DFT results

With DFT (r2SCAN), we obtain for orthorhombic PdSrP₂ (Cmcm, #63) an unscreened plasma frequency of 4.54 eV, a root-mean-square Fermi velocity of 7.23 ×10⁵ m/s, a figure of merit ρ0λ of 18.6 ×10⁻¹⁶ Ω m², a minimum plasma frequency of 2.52 eV, a largest principal plasma frequency of 5.89 eV and a product of bulk resistivity and mean free path (ρ0λ) along the optimal axis of 12.7 ×10⁻¹⁶ Ω m².